First-principles data

With r2SCAN+D3(BJ), we obtain for InS (R-3m) (+1.5% shear strain between [11-20] and [0001]) a lowest optical-branch frequency at the BZ center (negative for an imaginary mode) of 47.68 cm-1. Calculations on YCuSn (#186) (with the lattice vectors of ZrCuSn) with PET-OMAD-S (machine-learned potential) yield a lowest optical-branch frequency at the BZ center (negative for an imaginary mode) of 124.8 cm-1.